DFT results

HSE06 on r2SCAN+rVV10 geometries predicts that a monolayer of Ga₂S₂Se adopting the α-In₂Se₃ structure, layer sequence S–Ga–Se–Ga–S from top to bottom (relaxation started from the polar configuration with the tetrahedral metal site below the octahedral one) (remark: not checked against measurements) has an out-of-plane 2D polarisation (positive upwards) of -13.34 pC/m and an electrostatic potential offset of the upper vacuum from the lower vacuum of -1.507 V.

PBEsol ΔSCF on r2SCAN+rVV10 geometries gives an O atom (in OH; bonded to H, and to 3 Ta of the surface; one of 2 alike) of reacted H2O2 (split into 2 × OH (on Ta)) on uncovered (110) face of tantalum (coverage 0.81 × 10¹⁴ cm⁻²) (remark: not checked against measurements; other products may be lower) an O 1s core-level shift relative to O bonded to H and O in gas-phase H₂O₂ (adsorbate-free surface's work function added) of -3.19 eV.

r2SCAN on r2SCAN+rVV10 geometries predicts that the reaction Nb-O + HF → Nb-F + H-O of one molecule with one Nb-O bond in amorphous Nb2O5 (at one 1.79 Å bond picked for a low transition state, with the attacked Nb bonded to 6 O, and the leaving O to 2 Nb at an angle of 144° to the bond) (remark: the same calculation in r2SCAN+rVV10 missed its lab check on reaction energies; a learned potential made the glass; other bonds change too; the search is unsure in glasses with a metal; the molecule falls apart with no barrier; the attacked bond doesn't fully break) has an energy change on reaction, starting from the free gas and the gas-free glass (negative when favoured) of -0.81 eV.

r2SCAN+rVV10 predicts that the reaction O-SiH2(NEt2)* + OH → O-SiH2(NEtCHMe)* + H2O (hydrogen abstraction by a radical; following O-H* + SiH2(NEt2)2 → O-SiH2(NEt2)* + HNEt2; the grafted Si is bonded to one O of the surface) on (101)-oriented alpha-cristobalite SiO₂ with a silanol number of 4.9 OH/nm2 (all single silanols) (1.63 nm² supercell) has an ε_HOMO of the starting slab relative to the vacuum level of -6.24 eV, an E_LUMO of the slab vs. vacuum (before the step) of -1.05 eV, a highest occupied level of the slab relative to the vacuum level after the reaction and removal of any gaseous product of -3.82 eV and a slab LUMO energy relative to vacuum after the reaction step (any gaseous product removed) of -1.44 eV.

r2SCAN+rVV10 on rescaled rev-vdW-DF2 geometries predicts that subsurface interstitial P under the Ru(10-11) surface (1.5 P atoms/nm², most stable site 2.15 to 4.3 Å deep) (remark: the same calculation in rev-vdW-DF2 missed its lab check on pure metals; metastable, as a structure with a displaced host atom lies over 1 eV lower) has an E_abs = E(host + P) − E(host) − [E(PH₃, gas) − 3/2 E(H₂, gas)] of 2.85 eV and a relative energy (on-surface phosphorus taken as zero) of 5.96 eV.

RPBE on r2SCAN geometries gives a Pd_Ta center in tantalum nitride Ta₄N₃ (I4/mmm, #139) (ordered-vacancy NaCl-type structure, most stable of the symmetry-inequivalent sites) (remark: not checked against measurements) a heat of solution of palladium (references: bulk Pd and bulk Ta) of 1.57 eV.

hybrid DFT (HSE06) gives the Va_O–Mg_Hf pair in hafnium zirconium oxide HfZrO₄ (Pc, #7) (ordered alloy, lowest-energy configuration for each charge state) (remark: not checked against measurements) a relaxation volume in charge state -1 with the Fermi level at the valence band maximum of 0.5 Å^3 and a relaxation volume of the defect with charge -1, electron chemical potential at the CBM of -1.3 Å^3.

r2SCAN+rVV10//rev-vdW-DF2 predicts that the reaction Ir(CH2CHCHCH2)(Cp)* → Ir(cyclo[CCHCHCHCH])(CH2CHCHCH2)* + H* on Ir(211) precovered with 7.7 NH per nm² (surface cell area 1.82 nm²) (remark: the same calculation in rev-vdW-DF2 missed its lab check on clean surfaces' barriers; any barrier to entering the layer is left out) has an apparent activation barrier, referenced to the gas-phase reactant of -1.29 eV.

DFT (r2SCAN) gives the Sn_In–C_O pair in bixbyite In₂O₃ (Ia3̄, #206) (most favourable atomic arrangement for each defect charge) (remark: not checked against measurements) a relaxation volume in charge state 0 of 3.4 Å^3.

B3LYP-D4/C-PCM gives the first intermediate in the aqueous cleavage of the Si-N bond of SiCl(OH)2-NHSiH3 (a cluster model of nitride with leftover Cl) by H2F3⁻ (3 further explicit waters, etchant at 1 mol/L, associative path; at this point: adduct) a silicon–nitrogen separation along the bond to the leaving group of 1.713 Å, a new Si–F bond length of 1.703 Å and a bond angle between the newly attached and departing groups of 94 deg.

DFT (r2SCAN) gives the Oᵢ–Al_Ge pair in Ge (at the measured lattice, charge -1, Cs symmetry, local vibrational mode: the 4th highest of 4, an asymmetric Ge-Al-Ge stretch) a mode frequency (harmonic) of 390 1/cm.

PBEsol on HSE06 geometries gives the Va_Hf–Ti_Hf pair in hafnon (HfSiO₄) (charge -1, spin 1/2, about C1 symmetry, nucleus: O with 1 Si at 1.58 Å and 1 Hf at 2.00 Å, 2.9 Å from the atom with the most spin) (remark: this charge is never the stable one) a ¹⁷O isotropic hyperfine coupling constant of -4.17 MHz, a uniaxial hyperfine constant b of the oxygen-17 nucleus (A∥ = a + 2b) of -12.9 MHz, a ¹⁷O NQCC of -3.13 MHz and an integrated spin magnetization in the atom's Voronoi volume of 0.082 electrons.